| compound | space group | method | mean bond length between the V site and its 6 nearest neighbours [Å] |
|---|---|---|---|
| TiV2CN2 | #8 | PBEsol | 2.078 |